Simulation summary

r2SCAN+rVV10 gives dimethylbis(methylcyclopentadienyl)hafnium adsorbed on pristine W(110) (1.13 nm² of surface per supercell) (remark: crowded by its periodic images; the adsorbed molecule has a nearly broken bond) a shortest distance from the molecule's Hf to the surface's W of 2.88 Å, a shortest distance from the molecule's C to the surface's W of 2.24 Å, a shortest distance from the molecule's H to the surface's W of 1.99 Å, an elongation of the molecule's most stretched Hf-C bond on adsorption of 44 % and a net Bader charge of the adsorbed molecule of -1.29 e.